DFT results

According to DFT-r2SCAN, an O atom (bonded to 2 In and 1 Ga; 3.14 Å from the defect) at an O vacancy (charge +2; the missing O was bonded to 1 In, 1 Ga and 1 Zn; nearest metals Zn at 2.1 Å, In at 2.5 Å, Ga at 3.0 Å, Ga at 3.1 Å and Ga at 3.5 Å) in a-InGaZnO4 (cooling rate 270 K/ps) (remark: not checked against measurements; a learned potential made the glass; without the cell's charged background, about 0.2 eV higher per unit of positive charge; with the core hole its sign may differ) has an initial-state contribution to the O 1s binding energy shift from the average over O atoms in the defect-free film of -0.01 eV and an initial-state O 1s core-level binding energy shift relative to the same atom in the defect-free structure of 0.23 eV.

At the DFT-r2SCAN level, an O atom (of a hydroxyl; neighbours In at 2.18 Å (which has 6 O), In at 2.30 Å (6 O), In at 2.42 Å (5 O); H at 0.972 Å; 0.97 Å from the defect) at interstitial H (charge -1; as a hydroxyl; nearest metals In at 2.7 Å, In at 2.8 Å, In at 2.9 Å, In at 3.0 Å and Zn at 3.1 Å) in a-In–Ga–Zn–O with cation ratio In:Ga:Zn = 3:1:1 (remark: not checked against measurements; a learned potential made the glass; metals trap two of the electrons, and in HSE06 such forms are almost never as stable as charge +1; includes a lasting rearrangement of the glass; without the cell's charged background, about 0.2 eV higher per unit of positive charge; with the core hole its sign may differ) shows an initial-state contribution to the O 1s binding energy shift from the average over O atoms in the defect-free film of 0.21 eV and an initial-state O 1s core-level binding energy shift relative to the same atom in the defect-free structure of 0.51 eV.

According to DFT-r2SCAN, an O atom (bonded to 2 In and 2 Zn; 3.68 Å from the defect) at interstitial H (charge +1; as a hydroxyl; nearest metals Zn at 2.5 Å, Zn at 2.6 Å, In at 2.8 Å, Zn at 2.8 Å and Zn at 2.9 Å) in amorphous In-Ga-Zn oxide (In:Ga:Zn = 1:1:2) (remark: not checked against measurements; a learned potential made the glass; without the cell's charged background, about 0.2 eV higher per unit of positive charge; with the core hole its sign may differ) has an initial-state contribution to the O 1s binding energy shift from the average over O atoms in the defect-free film of 0.00 eV and an initial-state O 1s core-level binding energy shift relative to the same atom in the defect-free structure of 0.18 eV.

At the DFT-r2SCAN level, an O atom (bonded to 2 In and 2 Zn; 2.79 Å from the defect) at an O vacancy holding one H (charge +1; as H on metal; the missing O was bonded to 1 In, 1 Ga and 2 Zn; nearest metals Zn at 1.8 Å, Zn at 2.1 Å, In at 2.5 Å, Ga at 2.9 Å and Zn at 3.4 Å) in a-In–Ga–Zn–O with cation ratio In:Ga:Zn = 4:2:3 (remark: not checked against measurements; a learned potential made the glass; without the cell's charged background, about 0.2 eV higher per unit of positive charge; with the core hole its sign may differ) shows an initial-state contribution to the O 1s binding energy shift from the average over O atoms in the defect-free film of 0.50 eV and an initial-state O 1s core-level binding energy shift relative to the same atom in the defect-free structure of 0.23 eV.